DFT results

Q: What does r²SCAN on HSE06 geometries give for an As-for-N substitution adjacent to a Ca-for-Ga substitution in wurtzite GaN in P63mc, no. 186 (charge +2, spin 1/2, about C1 symmetry, nucleus: As with 1 N at 1.88 Å and 2 Ga at 2.36 to 2.38 Å, part of the defect and with the most spin) (remark: the isotropic part lacks core polarization; in a test radical the isotropic part was over 25% off the all-electron value)?
A: The isotropic ⁷⁵As hyperfine coupling a is 105 MHz and the axial ⁷⁵As hyperfine coupling b (A∥ = a + 2b) is 165 MHz.

Q: What does r²SCAN on HSE06 geometries give for a Pd-for-Ga substitution in zinc-blende GaAs (charge -1, spin 1, about C3v symmetry, nucleus: As with 4 Ga at 2.45 to 2.47 Å, 6.18 Å from the atom with the most spin, mean of 6 alike) (remark: the ground state is unsure; sensitive to the k-mesh; the isotropic part lacks core polarization; in a test radical the isotropic part was over 25% off the all-electron value)?
A: The isotropic ⁷⁵As hyperfine coupling a is 23.3 MHz and the axial ⁷⁵As hyperfine coupling b (A∥ = a + 2b) is 6.37 MHz.